Simulation summary

Formula, Symmetry, System, Method, Remark, Result
Y3Pd2Sn3 (10-10) surface, P-62m, 19.6 Å thick, r2SCAN+SOC, doubtful: it includes the strain energy of another functional's geometry, surface energy γ 1.3 J m-2
Mn4ZnGaC2, P-6m2, "(11-20) surface, 4.3 Å film", HSE, -, electronic density of states near the Fermi level (within about 0.2 eV) 0.317 states/eV per atom; spin polarization near the Fermi level -5.99 %; maximum spin magnetic moment on a single atom 3.285 Bohr magnetons
VSiTe, P4/nmm, "sheet, 1 layer", r2SCAN+D3(BJ), -, electronic density of states near the Fermi level (within about 0.2 eV) 0.560 states/eV per atom
Fe3Ir, R-3m, "neutral Ir vacancy, 32-atom cell, Fe-rich", MACE-MPA-0 (machine-learned potential), -, defect formation energy 1.7 eV
Zn5Se4Te, Cm, "Fe_{Zn} (next to 3 Se and 1 Te), substituted fraction x = 1/15", r²SCAN, -, cell length a 7.038 angstrom; unit cell dimension b 20.38 angstrom; length of lattice vector c 4.078 angstrom; avg. dopant–NN distance (4 neighbors) 2.504 angstrom; ΔV/V (per-atom volumes) 0.067 %
Ti3Te4 (110) surface, C2/m, 10.7 Å thick, r2SCAN+SOC, -, electronic density of states near the Fermi level (within about 0.2 eV) 0.706 states/eV per atom
Ba3CaTe2Se2, Cmmm, -, GGA-PBEsol, -, hole effective mass (harmonic mean over directions) 0.355 mₑ; enthalpy of mixing ΔH_mix from the Cmmm end members Ba3CaSe4 and Ba3CaTe4 50.10 meV atom⁻¹
ZnV2O4, P3m1, "neutral v_{O} (site 5 of 12), cell size N_atoms = 42", r2SCAN+rVV10, -, electronic density of states near the Fermi level (within about 0.4 eV) 0.383 states/eV per atom; spin polarization near the Fermi level 99.66 %; total spin magnetic moment of the cell 24 Bohr magnetons; maximum spin magnetic moment on a single atom 1.965 Bohr magnetons
MnPtCu2 (100) surface, I4/mmm, 3.7 Å thick, GGA-PBEsol, -, magnetic moment 1.1 μB/atom
Bi4Sb2Se9, P-1, -, r2SCAN+D3(BJ), -, ΔHf -0.4 eV atom⁻¹
Mg2HfPt3, P-3m1, "neutral V_{Mg} (next to 3 Hf, 3 Mg and 8 Pt), 36-atom supercell, referenced to the pure elements", HSE, doubtful: it includes the strain energy of another functional's geometry, defect formation energy 2.5 eV
yttrium disilicide, -, "thin (110)-oriented layer, thickness of about 8 Å, with substitution of the outermost Y by Sc", r²SCAN, -, electronic density of states near the Fermi level (within about 0.2 eV) 0.412 states/eV per atom
PbBi2Po4, R-3m, "2D sheet, 1-layer slab", SCAN+rVV10, -, electron affinity 4.6 eV
CoPt3CuNi3, C2, -, MACE-MPA-0 (machine-learned potential), -, ΔHf -0.1 eV atom⁻¹
Hg3ZnSe4 (100) surface, I-42m, 6.0 Å thick, r²SCAN, -, mean distance to the closest neighbouring atom 2.447 angstrom; separation of the film's two opposite outermost atomic planes 6.700 angstrom; closest atom–atom distance 2.405 angstrom
ScSbTe (010) surface, Pnma, 8.1 Å thick, r²SCAN, -, calculated electronic band gap 0.0 eV
Sc2PAs, P4/mmm, "neutral As_{P}, cell size N_atoms = 32", HISS, -, electronic density of states near the Fermi level (within about 0.4 eV) 0.056 states/eV per atom
TaVMo8Si6, C2, "neutral antisite vanadium on the Si sublattice (next to 8 Mo and 2 Si), 32-atom supercell, referenced to the pure elements", PET-OMat-S (machine-learned potential), -, defect formation energy 1.5 eV
ZrSeTe, -, "neutral Se vacancy in a sheet, 36-atom cell", DFT-LDA, doubtful, work function φ 5.1 eV
β-tricalcium dinitride (10-10) surface, -, 5.3 Å thick, TASK, -, ionization potential 1.8 eV
ThCdNAs, R-3m, "P substituting for N, 1 in 8", r²SCAN, -, substitutional energy 2.1 eV
TaW2Mo5, I4/mmm, "Zr_{W}, substituted fraction x = 1/8", OFR2, -, electronic density of states near the Fermi level (within about 0.4 eV) 0.488 states/eV per atom
YRuP, P-62m, "Au substituting for Ru, 1 in 9", HSE, -, electronic density of states near the Fermi level (within about 0.4 eV) 0.197 states/eV per atom
CrFe3Ir4, I4/mmm, -, PET-OMat-S (machine-learned potential), -, min. optical phonon freq. at Γ (imag. as negative) 103.8 cm^-1
Ti2Sn3SSe9, Cm, "2D sheet, 1-layer slab", r2SCAN+D3(BJ), doubtful: it includes the strain energy of another functional's geometry, ΔHf -0.6 eV atom⁻¹
HfTi2Al4, I4/mmm, -, HSE, -, calculated electronic band gap 0.0 eV
UIr3B2, P6/mmm, -, GGA-PBEsol, -, electronic density of states near the Fermi level (within about 0.4 eV) 1.101 states/eV per atom; spin polarization near the Fermi level 64.47 %; maximum spin magnetic moment on a single atom 1.863 Bohr magnetons
Ga4Al3Sb7, P1, "Zn_{Al} (site 1 of 2), substituted fraction x = 1/6", HSE, doubtful, substitutional energy 0.7 eV
Sn3SiO8, Immm, "neutral V_{Sn} (site 1 of 2), cell size N_atoms = 36", r²SCAN, -, average outward displacement of the defect's nearest neighbors 0.071 angstrom; max. displacement of host atoms 0.154 angstrom
PbSnSSe, Pm, "neutral Pb_{Sn} (next to 3 Se), 32-atom supercell, referenced to the pure elements", SOGGA11, doubtful: it includes the strain energy of another functional's geometry, defect formation energy 0.0 eV
NbIn, I4/mmm, -, r2SCAN+SOC, -, electronic density of states near the Fermi level (within about 0.4 eV) 0.594 states/eV per atom
HgZn2SSe2, Cm, "As_{Se} (next to 2 Hg and 2 Zn), substituted fraction x = 1/12", r2SCAN+D4, -, calculated largest spacing between adjacent energy levels near the Fermi level 0.778 eV; calculated ε(lowest unoccupied) − ε(highest occupied) 0.000 eV